## SnTi₄Se₈ in R3̄m
r²SCAN results
average Bader volume per Ti atom: 10.0 Å³
average Bader volume per Sn atom: 22.6 Å³
average Bader volume per Se atom: 31.7 Å³

## CsRbTlSb in Imm2
r²SCAN+rVV10 results
number of 5p electrons per cesium atom in filled states: 5.9
DOS-weighted average of E − E_VBM over occupied Cs 5p states: -10.09 eV
number of 4p electrons per rubidium atom in filled states: 6.0
DOS-weighted average of E − E_VBM over occupied Rb 4p states: -13.02 eV
number of 6s electrons per thallium atom in filled states: 1.7
DOS-weighted average of E − E_VBM over occupied Tl 6s states: -6.22 eV

## Ti₆CTe in R3̄m
r²SCAN results
bare conduction-electron plasma energy Ep: 2.59 eV
unscreened plasma energy (minimum over polarisation directions): 2.38 eV
lowest plasmon energy: 17.93 eV
fraction of incident sunlight absorbed by an opaque specimen: 44 %
fraction of daylight transmitted by a 10-nm-thick film: 17 %
spectral extent of optical hyperbolicity: 0.00 eV

## Rh₉MoNb₂ in P4/mmm
r²SCAN results
interband imaginary permittivity ε″ at 0.5 eV: 25
interband imaginary permittivity ε″ at 0.75 eV: 49
interband imaginary permittivity ε″ at 1 eV: 56
interband imaginary permittivity ε″ at 1.25 eV: 49
interband imaginary permittivity ε″ at 1.5 eV: 59
interband imaginary permittivity ε″ at 2 eV: 51